Calculated properties

formula & space group & theory & result \\
\hline
Nb₄Si₅V₂ & Ibam & linear response in r²SCAN & electron-phonon coupling λ 0.57 \\
Ac₂Hg₂Sn₃ & C2/m & r2SCAN & density 9.66 g/cm³; energy above competing phases 22 meV/atom; cohesive energy 3.15 eV/atom; states at Fermi level 0.28 per eV per atom \\